{"compound": "Mo-doped Zn2SnO4 (P4122) with 6.25% of the Sn sites substituted (7.7×10²⁰ cm⁻³)", "system": "neutral dopants arranged periodically, fixed undoped r2SCAN cell, without spin-orbit interaction", "method": "TASK on r2SCAN geometries", "remark": "not checked against measurements", "calculated centroid of the lowest majority-spin Mo-d-derived gap state relative to E_VBM [eV]": 1.91, "calculated bottom of the lowest majority-spin Mo d level in the gap (above the valence band edge) [eV]": 1.82, "calculated upper edge of the lowest majority-spin Mo d gap state, relative to the VBM [eV]": 1.99, "filling of the lowest majority-spin Mo d level in the gap [%]": 100, "share on Mo of the lowest majority-spin Mo d level in the gap [%]": 73}